Simulation summary

HSE06 ΔSCF on r2SCAN geometries gives a Ga atom (neighbours O at 1.81, 1.83 and 1.86 Å; H at 1.61 Å; nearest metal Ga at 2.82 Å; 1.61 Å from the defect) at an O vacancy holding two H (charge 0; as two H on metals; the missing O was bonded to 2 Ga and 1 Zn; nearest metals Zn at 1.7 Å, Ga at 1.9 Å, Ga at 2.1 Å, Ga at 3.1 Å and Zn at 3.3 Å) in amorphous 1:2:1 indium-gallium-zinc oxide (remark: not checked against measurements; a learned potential made the glass) a Ga 2p chemical shift in binding energy, referenced to the average of all Ga sites in the defect-free film of -0.08 eV.
HSE06 ΔSCF on r2SCAN geometries gives the nearest metal to an H on metal at an O vacancy holding one H (charge +1) in a-InGaO (In:Ga = 1:2) (remark: not checked against measurements; a learned potential made the glass; without the cell's charged background, about 0.2 eV higher per unit of positive charge; some sites aren't minima in HSE06; some sites include a lasting rearrangement of the glass) a mean Ga 2p core-level binding-energy shift over 21 Ga sites (relative to the Ga mean in the defect-free film) of 0.13 eV, a Ga 2p XPS binding-energy shift from the element's average in the defect-free film (lowest of 21 sites occupied by Ga) of -0.49 eV, a Ga 2p core-level shift (CLS) from the mean Ga 2p BE of the defect-free film, maximum across the 21 sites that are Ga of 0.50 eV, a Ga 2p XPS binding energy shift from the gallium average of the defect-free film, mean of the 13 sites coordinated to 3 O and 1 H of 0.11 eV and a Ga 2p XPS binding energy shift from the gallium average of the defect-free film, mean of the 8 sites coordinated to 4 O and 1 H of 0.15 eV.
LAK ΔSCF on r2SCAN geometries gives a Ga atom (neighbours O at 1.86, 1.87 and 1.89 Å; H at 1.60 Å; nearest metal Zn at 2.92 Å; 1.6 Å from the defect) at an O vacancy holding one H (charge -1; as H on metal; the missing O was bonded to 2 Ga and 2 Zn; nearest metals Ga at 1.8 Å, Zn at 2.2 Å, Ga at 2.4 Å, Zn at 3.3 Å and Ga at 3.6 Å) in amorphous In-Ga-Zn oxide (In:Ga:Zn = 1:3:2) (remark: not checked against measurements; a learned potential made the glass; metals trap two of the electrons, and in HSE06 such forms are almost never as stable as charge +1; without the cell's charged background, about 0.2 eV higher per unit of positive charge) a Ga 2p chemical shift in binding energy, referenced to the average of all Ga sites in the defect-free film of 0.17 eV.
HSE06 ΔSCF predicts that a Ga atom (bonded to 3 N at 1.87 to 1.89 Å; 0.0 Å from the defect's centre; 1.2 Å into the GaN from the interface at the Ga face (0001) of GaN) at a Ga dangling bond (backed by three N) (charge +1; 1.2 Å into the GaN from the interface at the Ga face (0001) of GaN) in a stack of Al2SiO5/GaN(0001) (remark: atoms' shifts narrowly missed their lab check; one small model of the interface) has a ΔEB(Ga 2p) relative to the same atom in the defect-free system of 1.80 eV.
PBEsol ΔSCF on HSE06 geometries gives a Ga atom (bonded to 3 O at 1.82 to 1.96 Å and 1 Zn at 2.40 Å; 2.0 Å from the defect's centre; 2.6 Å into the amorphous InGaZn4O7 from the interface) at an O vacancy (charge 0; 2.0 Å into the amorphous InGaZn4O7 from the interface) in a stack of amorphous HfO2 on an amorphous InGaZn4O7 substrate (remark: atoms' shifts narrowly missed their lab check; one small model of the interface; includes a wider rearrangement of the stack; atoms move off their sites) a ΔEB(Ga 2p) referenced to the average line position inside the a-InGaZn4O7 layer without the defect of -0.62 eV, an initial-state component of the Ga 2p binding-energy shift, referenced to the average peak position inside the pristine a-InGaZn4O7 of -0.11 eV and a core-hole relaxation contribution to the Ga 2p chemical shift vs. the defect-free a-InGaZn4O7 interior average of -0.51 eV.
r2SCAN ΔSCF gives a Ga atom (with a share of the trapped electrons; neighbours O at 1.82, 1.86, 1.92 and 1.94 Å; nearest metal In at 3.01 Å; 1.99 Å from the defect) at an O vacancy (charge 0; the missing O was bonded to 1 In and 2 Ga; nearest metals Ga at 1.7 Å, Ga at 2.0 Å, In at 2.4 Å, In at 2.9 Å and Ga at 3.7 Å) in a-InGaO (In:Ga = 2:1) (remark: not checked against measurements; a learned potential made the glass; it may ionize in a larger cell) a Ga 2p chemical shift in binding energy, referenced to the average of all Ga sites in the defect-free film of -0.08 eV.
r2SCAN ΔSCF predicts that a metal with a share of the trapped electrons at interstitial H (charge -1; with two electrons trapped on metals) in amorphous In-Ga-Zn oxide (In:Ga:Zn = 1:1:2) (remark: not checked against measurements; a learned potential made the glass; without the cell's charged background, about 0.2 eV higher per unit of positive charge; some sites may ionize in a larger cell; some sites aren't minima in HSE06; most sites include a lasting rearrangement of the glass; most sites are probably less stable than at charge +1) has a mean Ga 2p core-level binding-energy shift over 8 Ga sites (relative to the Ga mean in the defect-free film) of -0.58 eV, a Ga 2p XPS binding-energy shift from the element's average in the defect-free film (lowest of 8 sites occupied by Ga) of -0.74 eV and a Ga 2p core-level shift (CLS) from the mean Ga 2p BE of the defect-free film, maximum across the 8 sites that are Ga of -0.50 eV.
r2SCAN ΔSCF predicts that a Ga atom (with a share of the trapped electrons; neighbours O at 1.95, 1.97, 2.09 and 2.24 Å; nearest metal Zn at 2.34 Å; 3.68 Å from the defect) at interstitial H (charge -1; as a hydroxyl; nearest metals Zn at 2.5 Å, Ga at 2.5 Å, Zn at 2.6 Å, Ga at 2.8 Å and Ga at 3.0 Å) in a-GaZnO (Ga:Zn = 5:1) (remark: not checked against measurements; a learned potential made the glass; metals trap two of the electrons; without the cell's charged background, about 0.2 eV higher per unit of positive charge) has a Ga 2p chemical shift in binding energy, referenced to the average of all Ga sites in the defect-free film of -1.08 eV.